Calculated properties

Within DFT (PBE), ordered Ga$_{0.5}$Al$_{0.5}$N [P2/m, No. 10] (remark: doubtful: it includes the strain energy of another functional's geometry) is found to have a relative energy E$_{rel}$ (reference: Pm ordering) of 2.974 meV/atom.
ordered Al$_{0.5}$Ga$_{0.5}$As [Cm, No. 8] was studied in GFN1-xTB (tight binding), where its relative energy E$_{rel}$ (reference: Pm ordering) equals -0.195 meV/atom.
Ga$_4$Sb$_3$Bi [P1, No. 1] (Cm order with 42% unlike pairs) was studied in DFT (PBEsol), where its relative energy E$_{rel}$ (reference: Pm ordering) equals 0.599 meV/atom.
In$_2$GaAlSb$_4$ [Fmm2, No. 42] was studied in PBE+D3 (remark: doubtful: it includes the strain energy of another functional's geometry), where its relative energy E$_{rel}$ (reference: Pm ordering) equals -0.736 meV/atom.
Within WC, ordered Ga$_{0.25}$Al$_{0.75}$N [Cm, No. 8] (Cm order with 42% unlike pairs) (remark: doubtful: it includes the strain energy of another functional's geometry) is found to have a relative energy E$_{rel}$ (reference: Pm ordering) of 0.396 meV/atom.